r2SCAN predicts that CuBa$_{2}$Se$_{3}$ [Immm, #71] has an E$_{f}$ of -1.60 eV per atom.
vdW-DF3-opt2 gives AuZrCl$_{6}$ [P$\bar{1}$, #2] (-2% (010) biaxial strain) a theoretical band gap E$_{g}$ of 0.00 eV.